Simulation summary

Within revPBE, an isolated sheet of WSe2 is found to have an ionization energy of 5.01 eV.

Ti3CoPd2Ge3 [Amm2] (+1% uniaxial strain along [100], other dimensions held) was studied in MACE-MPA-0 (machine-learned potential), where its energy relative to the unstrained cell equals 1.026 meV/atom and its uniaxial stress, positive in tension equals 2.165 GPa.